Simulation summary

When the (001) facet of tetragonal ordered ScTa$_{0.5}$Nb$_{0.5}$Ge (space group P$\bar{4}$m2) (22.1-Å-thick slab) is calculated with r2SCAN+SOC, the average DOS within approximately ±0.2 eV of the Fermi level is 0.827 states/eV per atom.
When the (110) facet of monoclinic ordered Zr$_{0.5}$Ti$_{1.5}$VC$_{3}$ (space group C2/m) (8.7-Å-thick slab) is calculated with DFT-r2SCAN, the average DOS within approximately ±0.2 eV of the Fermi level is 0.350 states/eV per atom.
We ran vdW-DF-cx on the (110) surface of RhPt (space group I41/amd) (9.5 Å film) and found that its average DOS within approximately ±0.2 eV of the Fermi level is 1.770 states/eV per atom.
We ran DFT (LDA) on hexagonal CoIn$_{6}$Bi$_{2}$ (space group P$\bar{6}$2m) and found that its average DOS within approximately ±0.2 eV of the Fermi level is 0.589 states/eV per atom.
We ran r2SCAN+SOC on the (100) surface of LaIr2GeSi (space group I4mm) (16.5 Å film) and found that its average DOS within approximately ±0.2 eV of the Fermi level is 0.435 states/eV per atom.
When ScZr2P (space group Cmcm) is calculated with DFT (LDA), the average DOS within approximately ±0.2 eV of the Fermi level is 1.005 states/eV per atom.
We ran vdW-DF3-opt1 on the (100) surface of Ti2Ga3 (space group P4/m) (21.7 Å film) and found that its average DOS within approximately ±0.2 eV of the Fermi level is 0.597 states/eV per atom.
We ran r2SCAN+rVV10 on the (11-20) surface of Mg4Pt2GaGe (space group P-6m2) (10.9 Å film) (remark: doubtful) and found that its average DOS within approximately ±0.2 eV of the Fermi level is 0.366 states/eV per atom.
We ran DFT-HSE06 on a (110)-cut slab of Cu$_{8}$Sb (approximately 11 Å thick, with Au on the outermost Cu sites) (remark: doubtful) and found that its average DOS within approximately ±0.2 eV of the Fermi level is 0.253 states/eV per atom.
We ran vdW-DF on the (100) surface of La4Y4Sc (space group I4/mmm) (10.6 Å film) and found that its average DOS within approximately ±0.2 eV of the Fermi level is 2.075 states/eV per atom.
We ran DFT-r2SCAN on the (11$\bar{2}$0) facet of trigonal Ru$_{3}$Pt$_{2}$Ni (space group P3m1) (8.1-Å-thick slab) and found that its average DOS within approximately ±0.2 eV of the Fermi level is 1.421 states/eV per atom.
We ran DFT-PBEsol on the (101) surface of Sc5AuAl4 (space group P4/mmm) (9.9 Å film) and found that its average DOS within approximately ±0.2 eV of the Fermi level is 0.795 states/eV per atom.
When the (10$\bar{1}$0) facet of hexagonal Pd$_{6}$SiSb$_{2}$ (space group P$\bar{6}$2m) (18.1-Å-thick slab) is calculated with r2SCAN+SOC, the average DOS within approximately ±0.2 eV of the Fermi level is 0.312 states/eV per atom.
We ran mBEEF on a two-dimensional crystal of tetragonal Ti$_{3}$Te$_{2}$ (space group I4/mmm) (2 ML) and found that its average DOS within approximately ±0.2 eV of the Fermi level is 0.729 states/eV per atom.
We ran DFT-PBEsol on a (110)-cut slab of PdCuZnAl (thickness t ≈ 11 Å) and found that its average DOS within approximately ±0.2 eV of the Fermi level is 0.324 states/eV per atom.
We ran DFT-r2SCAN on the (101) surface of Ti5MoRu4 (space group P4/mmm) (12.0 Å film) and found that its average DOS within approximately ±0.2 eV of the Fermi level is 0.542 states/eV per atom.
We ran DFT-PBEsol on tetragonal Sc$_{5}$SiSe$_{4}$ (space group I4/m) and found that its average DOS within approximately ±0.2 eV of the Fermi level is 0.474 states/eV per atom, its arithmetic mean of the Voigt and Reuss shear moduli is 51.39 GPa, its VRH-averaged elastic modulus E is 128.9 GPa, its elastic constant C$_{11}$ is 180.1 GPa, its elastic constant C$_{12}$ is 49.74 GPa and its elastic constant C$_{13}$ is 26.92 GPa.
When the (100) facet of orthorhombic V$_{5}$Ge (space group Cmmm) (4.1-Å-thick slab) is calculated with BLYP, the average DOS within approximately ±0.2 eV of the Fermi level is 1.248 states/eV per atom.
When the (100) facet of tetragonal NbNi$_{2}$Si$_{2}$ (space group I4/mmm) (3.6-Å-thick slab) is calculated with DFT-PBEsol, the average DOS within approximately ±0.2 eV of the Fermi level is 1.036 states/eV per atom.
When a (10$\bar{1}$0)-cut slab of MoPd$_{5}$ (approximately 8 Å in thickness, {11-20}-oriented in the parent hexagonal frame, silver in place of the outermost palladium) is calculated with DFT-PBEsol, the average DOS within approximately ±0.2 eV of the Fermi level is 0.902 states/eV per atom.
When the (010) facet of monoclinic Ba$_{3}$Pd$_{2}$Cu$_{2}$ (space group C2/m) (10.9-Å-thick slab) is calculated with DFT-HSE06, the average DOS within approximately ±0.2 eV of the Fermi level is 0.432 states/eV per atom.
When the (100) facet of orthorhombic Ti$_{2}$ZnAl$_{3}$ (space group Cmmm) (7.7-Å-thick slab) is calculated with vdW-DF3-opt1, the average DOS within approximately ±0.2 eV of the Fermi level is 0.653 states/eV per atom.
When the (010) facet of orthorhombic ordered Zr$_{0.4}$Ti$_{0.6}$C (space group Immm) (8.9-Å-thick slab) is calculated with DFT (LDA), the average DOS within approximately ±0.2 eV of the Fermi level is 0.173 states/eV per atom.
When a two-dimensional crystal of rhombohedral Zr$_{3}$NbSe$_{8}$ (space group R$\bar{3}$m) (1L) is calculated with DFT (LDA), the average DOS within approximately ±0.2 eV of the Fermi level is 0.388 states/eV per atom.